Task: estimate the r2SCAN result for I bound to the Si vacancy in Ni3Si (trinickel silicide) [Pm-3m] (I next to 12 Ni).
Answer: shortest iodine-nickel distance 2.55 angstrom and distance from I to the nearest ideal Si lattice site (vacant) 0.00 angstrom